When Mg2Ti3O8 (space group P-1, No. 2) is calculated with PBE0 (remark: without LO-TO splitting), the highest optical phonon frequency at Γ is 810 1/cm.

When In3Se4 (space group R-3m, No. 166) is calculated with DFT-r2SCAN, the density is 6.00 g/cm3, the ΔE vs. competing phases is 37 meV/atom, the cohesive energy is 3.12 eV atom⁻¹ and the N(E_F) is 0.14 per eV per atom.

When Na5Tb4Si4O16F (space group I-4, No. 82) is calculated with DFT-r2SCAN (remark: 4f moments left out), the net magnetic moment μ is 0.00 μB/atom.

When moncheite (platinum ditelluride) is calculated with r²SCAN+D4, the bulk modulus is 54 GPa.

When NiPd4O5 (space group P4_2/m, No. 84) (temperature: 300) is calculated with r²SCAN+U, the r2SCAN+U BTE 4ph share of heat-carrying phonon scattering at room temperature is 10.0 % and the Λ_50 (r2SCAN+U phonon BTE, 300 K) is 169.0 nm.

We ran DFT-r2SCAN on Cs4Sn2Br3Cl9 (space group Amm2) and found that its lattice contribution to the thermal conductivity along a at room temperature (Boltzmann transport, r2SCAN functional) is 0.39 W/mK, its lattice contribution to the c-axis thermal conductivity at room temperature from Boltzmann transport theory at the r2SCAN level is 0.36 W/mK, its phonon MFP at 50% of cumulative κ_L at room temperature from the Boltzmann transport equation with r2SCAN is 7.7 nm, its average lattice thermal conductivity κ_L at room temperature without isotope scattering (Boltzmann transport equation, r2SCAN) is 0.37 W/mK, its relative weight of four-phonon processes in the scattering of heat-conducting phonons at room temperature (r2SCAN Boltzmann transport) is 20.5 % and its max. principal κ_L (300 K, BTE, r2SCAN) is 0.39 W/mK.

We ran G0W0 from r²SCAN, with spin-orbit coupling where it matters, at 300 K on HgCd2SeS2 (space group Cmc21) and found that its valence-band density of states mass from G₀W₀ is 1.03 m₀.

When BeB2CN4 (space group P-6, No. 174) is calculated with DFT-HSE06, the V/N is 11.3 Å^3/atom.